DFT results

| compound | space group | case | functional | remark | result |
|---|---|---|---|---|---|
| ordered Si₀.₅Ge₀.₂₅Sn₀.₂₅ | R3m | +0.8% uniaxial deformation along [1-100] | rSCAN | - | E_strained − E_unstrained 0.605 meV/atom; applied uniaxial stress (σ > 0 for tension) 0.971 GPa |
| Zn2Sn3O8 | P63mc | -2% biaxial strain in the (0001) plane | SevenNet-0 (machine-learned potential) | - | E_strained − E_unstrained 9.108 meV/atom; ⟨σ∥⟩ (tension positive) -5.814 GPa |
| Mg₃Sb₂ (magnesium antimonide) | P-3m1 | (11-20) in-plane biaxial strain of +0.5% | PET-OMat-S (machine-learned potential) | - | E_strained − E_unstrained 0.225 meV/atom; ⟨σ∥⟩ (tension positive) 0.290 GPa |
| Fe₂CoNiB₂ | Fmm2 | (001) in-plane biaxial strain of +2.25% | LDA | doubtful | E_strained − E_unstrained 9.127 meV/atom |
| beta-gallium selenide | P6₃/mmc | (0001) in-plane biaxial strain of +1.6% | vdW-DF-cx | - | E_strained − E_unstrained 4.385 meV/atom; ⟨σ∥⟩ (tension positive) 1.593 GPa |
| ordered W₀.₅Mo₀.₅ | Cmmm | (001) in-plane biaxial strain of -1.2% | GGA-PBE | doubtful | E_strained − E_unstrained 7.530 meV/atom |
| T2-MgAl₂C₂ | - | biaxially strained by -2.4% in the (11-20) plane, cell otherwise fixed | GGA-PBEsol | - | E_strained − E_unstrained 14.76 meV/atom; ⟨σ∥⟩ (tension positive) -8.841 GPa |
| ordered GaSe₀.₆₂₅S₀.₃₇₅ | P3m1 | (0001) in-plane biaxial strain of -4.5% | MACE-MPA-0+D3(BJ) (machine-learned potential) | - | E_strained − E_unstrained 45.17 meV/atom; ⟨σ∥⟩ (tension positive) -7.359 GPa |
| PrBi₂O₄I | P4/mmm | -0.5% uniaxial deformation along [100] | SevenNet-l3i5 (machine-learned potential) | - | E_strained − E_unstrained 0.162 meV/atom; applied uniaxial stress (σ > 0 for tension) -0.524 GPa |
| zinc-blende indium phosphide | - | (001) in-plane biaxial strain of -4.5% | Vashishta (force field) | - | E_strained − E_unstrained 29.35 meV/atom; ⟨σ∥⟩ (tension positive) -3.847 GPa |
| CoPdGe2 | P21 | -2% biaxial strain in the (001) plane | SevenNet-l3i5 (machine-learned potential) | - | E_strained − E_unstrained 2.367 meV/atom; ⟨σ∥⟩ (tension positive) -1.432 GPa |
| ordered Sn₀.₅Si₀.₅O₂ | C2 | +1.5% uniaxial deformation along [010] | LDA | - | E_strained − E_unstrained 0.406 meV/atom; applied uniaxial stress (σ > 0 for tension) 0.572 GPa |